DFT results

At the HSE06-D3(BJ)//r2SCAN+rVV10 level, the reaction O-H* + AlMe2(OiPr) → O-AlMe(OiPr)* + CH4 (first ligand exchange) on amorphous SiO2 with 4.1 OH/nm² (1.45 nm² cell) (remark: not checked against measurements; includes a rearrangement after desorption; one patch of a glass that a learned potential made; the reference surface relaxed to a lower form) shows an energy needed to release the adsorbed product into the gas phase of -0.76 eV.